First-principles data

Li1 Na1 Nb1 Se6 Ta1 (R3) / MACE-MPA-0+D3(BJ) (machine-learned potential) / volume: 22.6 Å³/atom
HfMoTiN3 (Imm2), +2% biaxial strain in the (001) plane / DFT-PBE / volume: 10.8 Å³/atom
Cs1 O1 Rb1 (F-43m), (001) biaxial strain, ε = -1.5% / DFT-PBEsol / volume: 26.6 Å³/atom
O6 Sr2 Ti1 Zr1 (I4/m), -1% uniaxial deformation along [001] / DFT-r2SCAN / volume: 12.8 Å³/atom